crystal; system; method; remark; result
fluorine interstitial defect in amorphous In-Ga-Zn oxide of metal composition In:Ga:Zn = 3:1:1; fluoride site at q = -1, F–In bond lengths 2.20, 2.32 and 2.52 Å, E_F at the CBM, referenced to ½F₂; HSE06 (relaxed in HSE06); "a learned potential made the glass; not checked against measurements; one site in one model"; formation energy of the defect in the -1 charge state -2.74 eV
Ti(CH3CH(CH3)O)(CH3C(CH3)O) adsorbed on Si-terminated C49-TiSi2(021) (axes a < c < b); -; RPBE//rev-vdW-DF2; "the same calculation in rev-vdW-DF2 missed its lab check; the surface itself rearranges"; formation energy ΔE_f with respect to solid titanium and gaseous CH₄, H₂O and H₂ 2.86 eV
AlH[MeC(NMe)2] on the Ru(0001) surface; Me-amd: N,N'-dimethylacetamidinate; rev-vdW-DF2; this method missed its lab check; formation energy ΔE_f with respect to solid aluminum and gaseous CH₄, NH₃ and H₂ 1.01 eV
Ti(CH3CH(CH3)OH)(CH3CH(CH3)O)(NH) adsorbed on N/Ti-terminated TiN(100); -; RPBE//rev-vdW-DF2; "the same calculation in rev-vdW-DF2 missed its lab check; some starts fell apart, so it may be short-lived"; formation energy (reference states: Ti(s), CH₄(g), H₂O(g), NH₃(g), H₂(g)) 4.04 eV
interstitial H near the interface of SiO₂ with GaN of either polarity; 0.1 Å into the amorphous SiO2 from interface 2, the N face, (000-1), of GaN against SiO2, bonded to 1 N at charge +1, bonded to 1 Si at charge -1, Fermi level at the VBM of GaN, against H2 molecules; DFT-r2SCAN; "one site in one model; the H stays a proton, with its electrons on the stack's own atoms; not checked against measurements"; formation energy, charge state 0 1.32 eV
O vacancy close to the o-Hf₀.₅Zr₀.₅O₂(100)/a-SiO₂ heterointerface; 1.9 Å into the amorphous SiO2 from interface 1, at a site bonded to 2 Si, Fermi level at the VBM of orthorhombic Hf0.5Zr0.5O2, against O2 molecules; DFT-HSE06; "one site in one model; not checked against measurements"; "formation energy, charge state +1 3.72 eV; formation energy, charge state 0 4.87 eV"
Me-amd adsorbed on Al/Co-terminated CoAl(110); Me-amd: N,N'-dimethylacetamidinate; rev-vdW-DF2; this method missed its lab check; ΔE_f (vs. CH₄(g), NH₃(g), H₂(g)) 2.82 eV
fluorine interstitial defect in amorphous In-Ga-Zn oxide of metal composition In:Ga:Zn = 1:4:1; fluoride site at q = -1, bond lengths F–Ga 1.90 Å and F–Zn 2.01 Å, E_F at the CBM, referenced to ½F₂; DFT-r2SCAN; "a learned potential made the glass; not checked against measurements; one site in one model"; formation energy of the defect in the -1 charge state -3.23 eV